free-standing wurtzite (P6_3mc) GaN(0001) slab with 6 cation layers, 2×2 cell, with 2 × (NH2⁻ added on the positive face and H⁺ added on the negative face) per 35 Å² cell / PBEsol on r2SCAN+rVV10 geometries (remark: not checked against measurements; unsure, as the film's gap is nearly or fully closed in r2SCAN+rVV10; sensitive to the arrangement of H) / electron potential energy in vacuum outside the positive polar surface minus that outside the negative one: -3.09 eV
a free-standing (101) film of 8 cation layers cut from polar orthorhombic (Pca21) HfO2, polar axis c, with 3 HCl taken up on each face per 36 Å² cell / r2SCAN+rVV10 (remark: not checked against measurements; it may have no barrier to the lower form; sensitive to the arrangement of H; only metastable) / electron potential energy in vacuum outside the positive polar surface minus that outside the negative one: -0.60 eV
a free-standing (001) film of 8 cation layers cut from polar orthorhombic (Pca21) Hf0.5Zr0.5O2, polar axis c, Hf and Zr in alternate planes, 1×2 cell, with 1 × (O²⁻ added on the positive face and O²⁻ taken off on the negative face) per 53 Å² cell / LDA on r2SCAN+rVV10 geometries (remark: not checked against measurements) / electron potential energy in vacuum outside the positive polar surface minus that outside the negative one: -0.48 eV